DFT results

Within r²SCAN+U fit to orders, Ni<sub>3</sub>Cr<sub>2</sub>O<sub>6</sub> (C2/m) (transition: Curie) is found to have a θ<sub>CW</sub> (fit to energies of magnetic configurations) of 95 K.
Within DFT (PBEsol), Ba<sub>2</sub>PbSnO<sub>6</sub> (Fm-3m) is found to have a net magnetic moment μ of 0.00 μB per atom.
LuMn<sub>2</sub> (Cmcm) was studied in DFT (r2SCAN), where its crystallographic density D<sub>x</sub> equals 8.62 g/cm³, its formation energy with respect to competing phases equals 15 meV atom⁻¹, its cohesive energy equals 3.70 eV/atom and its DOS(E<sub>F</sub>) equals 0.72 per eV per atom.
YMo<sub>2</sub>Si<sub>2</sub>C (P4/mmm) was studied in DFT (r2SCAN), where its calculated band gap equals 0.00 eV.
Within DFT (PBE), YTiSi (P4/nmm) is found to have a site magnetic moment (max.) of 0.26 Bohr magnetons, a magnetic polarization J of 0.03 T, an absolute spin polarisation at the Fermi level of 20 % and a min(E<sub>non</sub>-FM) − E<sub>FM</sub> of 4 meV per magnetic atom.
Within DFT (r2SCAN), BaGa<sub>2</sub>Se<sub>4</sub> (P4/nbm) is found to have an E<sub>form</sub> of -1.28 eV/atom.
Within DFT (PBE), Mg(NO3)2 (I-42d) is found to have a crystallographic density D<sub>x</sub> of 1.77 g/cm³, a formation energy with respect to competing phases of 22 meV atom⁻¹ and a cohesive energy of 4.29 eV/atom. Measurements on Mg(NO3)2 (cubic, Pa-3) find a density of 2.3 g/cm³ (298 K).
Au<sub>2</sub>O(BO<sub>3</sub>) (C2/m) was studied in r²SCAN+rVV10, where its atomic volume equals 16.6 Å³/atom.
Within DFT (r2SCAN), Re2CoNiSi2 (Cmcm) is found to have a shear elastic modulus of 154.1 GPa and a modulus of elasticity in tension of 397 GPa.
BaZn(CO<sub>3</sub>)F<sub>2</sub> (P6<sub>3</sub>/m) was studied in hybrid DFT (HSE06), where its calculated minimum vertical gap between the valence and conduction bands equals 7.21 eV.
MnB2O4 (I-4) was studied in PET-OMat, Reuss's bound at 300 K, on a structure that the potential relaxed and DFT didn't, where its MLIP-predicted bulk modulus (Reuss average) at 300 K equals 159.2 GPa.
K2Sr(O2)2 (P-6m2) was studied in DFT (r2SCAN), where its E<sub>form</sub> equals -1.29 eV/atom.
Within DFT (r2SCAN), KNiSn<sub>3</sub> (Pm-3m) is found to have an atomic volume of 26.4 Å³/atom.
Within r²SCAN+U, NiOsO<sub>3</sub>(OH) (Pc) is found to have an atomic volume of 9.3 Å³/atom.
Within DFT (r2SCAN), Ca3BN3 (P4/mmm) is found to have a calculated band gap volume deformation potential of -0.18 eV, a band gap pressure coefficient of 2.0 meV per GPa and a calculated hydrostatic deformation potential of the lowest direct gap (dE_g^dir/dlnV) of -0.22 eV.
Within HSEsol, Rb<sub>2</sub>CuSbBr<sub>6</sub> (Fm-3m) is found to have a calculated minimum vertical gap between the valence and conduction bands of 2.38 eV and a crystallographic density D<sub>x</sub> of 4.45 g/cm³.